* densified amorphous SiO2, reaction Si-O + NH3 → Si-NH2 + H-O of one molecule with one Si-O bond, at one 1.62 Å bond picked as typical, with the attacked Si bonded to 4 O, and the leaving O to 2 Si at an angle of 137° to the bond: rev-vdW-DF2 on r²SCAN+rVV10 geometries (remark: barely checked against measurements; the glass is a bond-switching model; other bonds change too; probably about 0.2 eV too low, to judge by coupled cluster on molecules; includes the molecule's move from another atom, where it may react more easily; the attacked bond doesn't fully break) activation energy relative to the molecule's lowest-energy state next to the bond 2.25 eV
* hydrogen-passivated Ge(100)-2×1 surface with one hydrogen atom on each dimer atom, etch step (*Ge)2(*GeH)GeF + HF(g) + H2O(g) → (*Ge)2GeF2 + *GeH2 + H2O(g) (HF breaking the Ge-Ge dimer bond, with H2O as the proton's relay), cell area 1.28 nm²: HSE06-D3(BJ)//r²SCAN+rVV10 with a ωB97M-V cluster correction (remark: r2SCAN+rVV10 missed its lab check on barriers) energy barrier from the adsorbed reactants to the transition state 1.46 eV